At the DFT (r2SCAN) level, Sr2RhIrIn4 (space group Amm2) shows a nearest neighbours (Ir–In) of 2.78 Å, a nearest neighbours (Rh–In) of 2.78 Å, a nearest neighbours (Sr–Rh) of 3.02 Å and a nearest neighbours (Sr–Ir) of 3.05 Å.
According to DFT (r2SCAN), NaYbMnS3 (space group P21/m, #11) has a nearest neighbours (Mn–S) of 2.40 Å, a nearest neighbours (Yb–S) of 2.73 Å and a nearest neighbours (Na–S) of 2.97 Å.
According to r²SCAN+rVV10, TlHg2PuBr8 (space group P-1, #2) has a nearest neighbours (Hg–Br) of 2.51 Å, a nearest neighbours (Pu–Br) of 2.84 Å and a nearest neighbours (Tl–Br) of 3.29 Å.
At the r²SCAN+rVV10 level, Rb5O2F (space group Cmcm) shows a nearest neighbours (Rb–O) of 2.68 Å and a nearest neighbours (Rb–F) of 2.80 Å.
According to r²SCAN+rVV10, KAuH2Cl8 (space group P-1, #2) has a nearest neighbours (H–Cl) of 1.30 Å, a nearest neighbours (Cl–Cl) of 2.04 Å, a nearest neighbours (Au–Cl) of 2.30 Å and a nearest neighbours (K–Cl) of 3.19 Å.
At the DFT (r2SCAN) level, Zr3IrAu2Zn3 (space group P-62m, #189) shows a nearest neighbours (Ir–Zn) of 2.67 Å, a nearest neighbours (Au–Zn) of 2.71 Å and a nearest neighbours (Zr–Ir) of 2.76 Å.
At the DFT (r2SCAN) level, Pt4Sn (space group I4/m, #87) shows a nearest neighbours (Pt–Pt) of 2.77 Å and a nearest neighbours (Pt–Sn) of 2.81 Å.
At the DFT (r2SCAN) level, Rb2Co2NpS4 (space group C2/m, #12) shows a nearest neighbours (Co–S) of 2.34 Å, a nearest neighbours (Np–S) of 2.76 Å and a nearest neighbours (Rb–S) of 3.33 Å.
According to r²SCAN+rVV10, C8H12CdN8O4 (space group P21/c) has a nearest neighbours (O–H) of 0.97 Å, a nearest neighbours (C–H) of 1.08 Å, a nearest neighbours (N–N) of 1.31 Å, a nearest neighbours (C–N) of 1.34 Å, a nearest neighbours (C–C) of 1.38 Å and a nearest neighbours (Cd–N) of 2.31 Å.
At the r²SCAN+rVV10 level, KTl2LaCl6 (space group P21/c, #14) shows a nearest neighbours (La–Cl) of 2.79 Å, a nearest neighbours (K–Cl) of 3.05 Å and a nearest neighbours (Tl–Cl) of 3.08 Å.
According to r²SCAN+U, ZnCr2SnO6 (space group R3, #146) has a nearest neighbours (Cr–O) of 1.98 Å, a nearest neighbours (Zn–O) of 2.01 Å and a nearest neighbours (Sn–O) of 2.02 Å.
According to DFT (r2SCAN), W2Mn5SiB2 (space group P4/mbm) has a nearest neighbours (Mn–B) of 2.08 Å, a nearest neighbours (W–B) of 2.39 Å and a nearest neighbours (Mn–Si) of 2.40 Å.
According to r²SCAN+rVV10, NaCdAlCl6 (space group P312, #149) has a nearest neighbours (Al–Cl) of 2.34 Å, a nearest neighbours (Cd–Cl) of 2.61 Å and a nearest neighbours (Na–Cl) of 2.80 Å.
At the DFT (r2SCAN) level, Zr3Fe8Al (space group R3m) shows a nearest neighbours (Fe–Fe) of 2.44 Å, a nearest neighbours (Zr–Fe) of 2.83 Å and a nearest neighbours (Fe–Al) of 2.85 Å.
According to DFT (r2SCAN), TiW7 (space group R-3m, #166) has a nearest neighbours (W–W) of 2.71 Å and a nearest neighbours (Ti–W) of 2.74 Å.
At the r²SCAN+rVV10 level, Ba2MnSnSe5 (space group Cmc21, #36) shows a nearest neighbours (Sn–Se) of 2.50 Å, a nearest neighbours (Mn–Se) of 2.68 Å and a nearest neighbours (Ba–Se) of 3.20 Å.